crystal  space group  case  functional  remark  result
Sc4InSnC2  P-6m2, no. 187  scandium-site niobium (site 1 of 2), substitution level 1/16  mBEEF  doubtful: it includes the strain energy of another functional's geometry  substitution energy 0.27 eV
Sc4GeTe4  C2/m, no. 12  (110) face, t_film = 11.3 Å  r2SCAN meta-GGA  -  surface energy 1.01 J/m²
TaNb2MoC2  P3m1, no. 156  tantalum-site manganese, substitution level 1/4  HSE06 hybrid DFT  -  density of states within about 0.4 eV of the Fermi level 0.299 states/eV per atom; spin polarisation near the Fermi level 12.05 %; net spin moment of the cell 2.809 μB; largest spin moment on one atom 3.677 μB
CdZn3Se2Te2  Cm, no. 8  (010) face, t_film = 10.5 Å  mBEEF  doubtful: it includes the strain energy of another functional's geometry  surface energy 0.23 J/m²
FePt2Ni  P4/mmm, no. 123  iron-site copper, substitution level 1/8  BLYP  -  density of states within about 0.4 eV of the Fermi level 0.883 states/eV per atom; spin polarisation near the Fermi level -46.83 %; net spin moment of the cell 33.83 μB; largest spin moment on one atom 3.173 μB
NiPt3Ag2Cu2Al8  Fmm2, no. 42  -  PET-OMat-S (machine-learned potential)  -  bulk modulus 119 GPa
TiOsRuSi  F-43m, no. 216  silicon-site boron, substitution level 1/8  TPSS  doubtful: it includes the strain energy of another functional's geometry  substitution energy 2.88 eV
Ti6Ru5Ir  Immm, no. 71  (001) face, t_film = 12.9 Å  HSE06 hybrid DFT  -  density of states within about 0.2 eV of the Fermi level 0.417 states/eV per atom
Co2Cu2Al  R-3m  (10-11) surface, 6.6 Å film  HSEsol  doubtful  work function 4.24 eV
Mn5FeNi4  P4/m  neutral Fe-on-Mn antisite (8-fold site), 30-atom cell  r2SCAN meta-GGA  doubtful: the cells may differ in a second way, such as a distortion that only some of them made, so their differences needn't come from the stated change  density of states within about 0.4 eV of the Fermi level 0.484 states/eV per atom; spin polarisation near the Fermi level -34.07 %
AuGaS2  Cc, no. 9  (010) face, t_film = 4.2 Å  r2SCAN+D3(BJ)-ATM+SOC  doubtful: it includes the strain energy of another functional's geometry  surface energy 0.13 J/m²
hexagonal GaTe  P63/mmc, no. 194  tellurium-site iron, substitution level 1/16  r2SCAN+D3(BJ)  -  lattice constant a 4.047 Å; lattice constant c 16.57 Å; mean distance from the doped site to its 3 nearest neighbours 2.564 Å; change in volume per atom -3.548 %